spin-polarized r2SCAN+rVV10 on geometries relaxed without spin predicts that the short-circuited TiN(111)/Pca2_1-Hf0.5Zr0.5O2(001)/TiN(111) heterostructure with each electrode terminated by its Ti plane (8 cation planes thick, ordered alloy, rock-salt TiN strained to fit the film, abrupt single-domain model, polarization counted from cubic fluorite, with 1/2 O added for each outermost cation at its top interface, polarized toward the top interface) (remark: not checked against measurements; the reference film became distorted at an interface; includes any change in the interface's reconstruction) has an energy change from the stoichiometric interface (relative to O2 at 0 K, uncorrected) of -5.45 eV per O added.

r2SCAN+rVV10 predicts that a shorted capacitor of polar (Pca21) Hf0.5Zr0.5O2 (001) between W(110) electrodes (8 cation planes thick, ordered alloy, bcc W strained to fit the film, abrupt single-domain model, polarization counted from cubic fluorite, with 1 O added for each outermost cation at its top interface, polarized toward the top interface) (remark: not checked against measurements; includes any change in the interface's reconstruction) has an energy change from the stoichiometric interface (relative to O2 at 0 K, uncorrected) of -4.11 eV per O added.